Computed values

4H-SiC(11-20) surface covered with nitrided SiO2, C atom (bonded to 1 H at 1.11 Å and 3 Si at 1.94 to 1.98 Å; bonded to the added H; 3.8 Å into the 4H-SiC from the interface) at interstitial H (charge +1; 4.8 Å into the 4H-SiC from the interface) in a stack / HSE (remark: one small model of the interface) / IAO-derived net atomic charge q(C) in the ground state: -1.03 e